Simulation summary

With RPBE-D3//r2SCAN+rVV10, we obtain for EtOH adsorbed on bare α-quartz SiO2(0001), closed by siloxane bridges (coverage 0.70 per nm², intact) (remark: not checked against measurements) an E$_{ad}$ (negative values indicate attraction to the surface) of -0.32 eV.